Computed values

* orthorhombic SnTi₂HfO₈ in Imm2, No. 44: rSCAN (remark: doubtful: it includes the strain energy of another functional's geometry) energy of mixing from HfTi3O8 and HfSn3O8 in the Immm structure 15.30 meV/atom